First-principles data

[MS0] GeIr2LaP(100) [No. 129], 4.1 Å slab: work function Φ = 3.9 eV
[DFT (r2SCAN)] AgCuTl2Cl6 [I4/mmm], neutral Cl vacancy (site 2 of 2), 30-atom cell: average DOS within approximately ±0.4 eV of the Fermi level = 0.293 states/eV per atom
[vdW-DF] In2Ir3Zr2 [No. 166], V_Ir^× (11-fold site), supercell of 28 atoms: average DOS within approximately ±0.4 eV of the Fermi level = 0.422 states/eV per atom
[PET-OMat-S (machine-learned potential)] Zr4MoIr3 [I4/mmm], neutral Ir-on-Zr antisite, 32-atom cell, from the pure elements: ΔE_f = 1.9 eV
[DFT (r2SCAN)] Hf3N4Sc2 [No. 164], Bi_Hf (3-fold site), substitution level 1/12: average DOS within approximately ±0.4 eV of the Fermi level = 0.248 states/eV per atom
[TPSS] Mg14SnY [No. 187], V_Mg^× (next to 10 Mg and 2 Sn), 32-site supercell, all Δμ = 0 relative to the elemental phases (remark: doubtful: it includes the strain energy of another functional's geometry): ΔE_f = 0.9 eV
[DFT (r2SCAN)] Al3Ti2Zn [No. 194]: E_f = -0.4 eV/atom
[DFT (r2SCAN)] GeSc4Te4 [No. 12], I_Te (4-fold site), substitution level 1/24: substitutional energy = -0.2 eV
[vdW-DF3-opt2] SSeSn2Te2 [No. 6]: average DOS within approximately ±0.4 eV of the Fermi level = 0.295 states/eV per atom
[SevenNet-l3i5 (machine-learned potential)] NbO4Ru [No. 109]: compression modulus = 226 GPa
[EV93] AsGa2Sb(110) [No. 31], 8.1 Å slab: E_vac − E_CBM = 3.6 eV
[DFT (r2SCAN)] GaPdRuZr [No. 119]: E_f = -0.7 eV/atom
[rVV10] orthorhombic CuGeO3 [No. 51], Au_Ge, substitution level 1/6 (remark: not the ground state; doubtful: the cells may be in different spin or electronic states, so their differences needn't come from the stated change): total magnetic moment per cell = 1 μB
[DFT (r2SCAN)] Ge6Pd3Pt5Si2 [No. 6], V_Pt^× (next to 4 Ge, 2 Pd, 2 Pt and 2 Si), supercell of 32 atoms: mean outward NN displacement Δr around the defect = -0.075 Å, maximum displacement of a host atom from its unrelaxed position = 0.218 Å
[DFT (PBEsol)] Mn2Ni9Pt [No. 65]: net magnetization = 0.9 μ_B/atom
[DFT (r2SCAN)] Ca2O4SrZn [No. 63]: a = 3.381 Å, b = 11.42 Å, c-axis lattice parameter = 11.67 Å
[WC] GaSc2Zn(110) [No. 225], 9.3 Å slab: work function Φ = 3.3 eV
[DFT (PBEsol)] Rh6CuAg7 [Amm2]: calculated band-gap energy = 0.0 eV
[hybrid DFT (HSE06)] Cu2Nb(10-10) [No. 191], 11.0 Å slab: average DOS within approximately ±0.2 eV of the Fermi level = 0.417 states/eV per atom
[rMS-RPBEl] CoPtNiSi3 [R3m] (remark: doubtful: it includes the strain energy of another functional's geometry): E_f = -0.3 eV/atom
[BEEF-vdW] FeNi2Pt(100) [No. 139], 7.3 Å slab: work function Φ = 5.0 eV
[mBJ] rock-salt KCl [Fm-3m], neutral K vacancy, 32-atom cell: total magnetic moment per cell = 1 μB, largest on-site spin moment = 0.139 μB
[hybrid DFT (HSE06)] AlAsGa5P5 [No. 1], Si_P (site 5 of 5), substitution level 1/10: calculated largest spacing between adjacent energy levels near the Fermi level = 0.726 eV, calculated gap between the highest occupied and lowest unoccupied levels = 0.000 eV
[GAM] CuBiO2 [P-1], Ni substituting for Cu (site 2 of 2), 1 in 6 (remark: doubtful: it includes the strain energy of another functional's geometry): substitutional energy = 0.7 eV